DFT results

AM05 gives F3FeLi in #36 a highest spin moment of any atom of 3.317 Bohr magnetons.
PBE gives C2Co3Ta6V3 in #44 a highest spin moment of any atom of 0.180 Bohr magnetons.
r²SCAN gives cubic GaMo4Se8 a highest spin moment of any atom of 0.182 Bohr magnetons.
PBE gives CrNb4Si3 in #140 a highest spin moment of any atom of 0.000 Bohr magnetons.
PBEsol gives an ultrathin sheet of Br3Cl3Ti2 (+2% biaxial strain in its plane) a highest spin moment of any atom of 0.739 Bohr magnetons, an E(ε) − E(0) of 2.355 meV atom⁻¹ and an avg. in-plane σ_2D (tension > 0) of 0.685 N/m.
LAK gives EuHfO6PbTi in #216 a highest spin moment of any atom of 6.445 Bohr magnetons.
r²SCAN gives NaV7O12 in R-3 a highest spin moment of any atom of 2.350 Bohr magnetons.
AM05+U gives CoNi2O6W in #146 a highest spin moment of any atom of 2.722 Bohr magnetons.